[G0W0@ωB97X-D3(BJ)//ωB97X-D3(BJ)] gaseous C5F10O, name: perfluoro(3-methyl-2-butanone) (remark: not checked against measurements): binding energy of occupied level 12 (counted from the highest, with levels of like energy grouped) = 20.3 eV, binding energy of occupied level 13 (counted from the highest, with levels of like energy grouped) = 21.2 eV, binding energy of occupied level 14 (counted from the highest, with levels of like energy grouped) = 21.6 eV, binding energy of occupied level 15 (counted from the highest, with levels of like energy grouped) = 21.7 eV, binding energy of occupied level 16 (counted from the highest, with levels of like energy grouped) = 22.6 eV, binding energy of occupied level 17 (counted from the highest, with levels of like energy grouped) = 23.8 eV